Within r²SCAN+rVV10, ZrNBr (space group R-3m) is found to have a magnetic moment of 0.00 μB/atom.

Li2ZrF6 (space group P-31m) was studied in r²SCAN+rVV10, where its isochoric thermal pressure coefficient γ_V at room temperature from r²SCAN equals 3.93 MPa/K.

Within r²SCAN+U, CuVF8 (space group P21212) is found to have a largest local moment of 1.15 μ_B, a magnetic polarization J of 0.00 T and an energy of the lowest non-ferromagnetic order relative to the ferromagnetic state of -118 meV per magnetic atom.

Cs4CdBi2 (space group P42/mnm) was studied in r²SCAN+rVV10, where its density ρ equals 5.10 g cm⁻³ and its cohesive energy (E_coh) equals 1.83 eV atom⁻¹.